Simulation summary

α-cristobalite SiO2(101) with 4.9 single silanols per nm², C atom (in C5MoO5; bonded to O and Mo; C-O 1.15 Å, C-Mo 2.04 Å; one of 4 alike) of the adsorbed product of the step Mo(CO)6 → Mo(CO)5* + CO, coverage 0.61 per nm² by r2SCAN+rVV10 (remark: the product may have lower forms) => vertical offset Δz from the highest non-H atom of the pre-adsorption surface 1.1 angstrom
fluorinated m-HfO$_2$($\bar{1}$11) slab with 18.3 F atoms per nm² of surface, N atom (bonded to 2 C and Hf, and to Hf of the surface; N-C 1.47 to 1.48 Å, N-Hf 2.30 Å, N-surface Hf 2.45 Å) of intact adsorbed Hf(NMe2)4, areal coverage of 0.76 per square nanometer by r2SCAN+rVV10 (remark: the surface is metastable, as it has a lower form; a bond of the surface opens) => vertical offset Δz from the highest non-H atom of the pre-adsorption surface 0.8 angstrom
Ir(111)-(2×2)-O (θ = 1/4, fcc sites), N atom (bonded to 2 C and Hf; N-C 1.36 to 1.46 Å, N-Hf 2.18 Å; one of 2 alike) of intact adsorbed HfCp(NMe2)3, areal coverage of 0.98 per square nanometer by r2SCAN+rVV10 => vertical offset Δz from the highest non-H atom of the pre-adsorption surface 2.3 angstrom
bare NiAl(110), O atom (bonded to C; O-C 1.15 Å; one of 2 alike) of intact adsorbed Co(CO)3(NO), coverage 1.08 per nm² by r2SCAN+rVV10 => vertical offset Δz from the highest non-H atom of the pre-adsorption surface 3.2 angstrom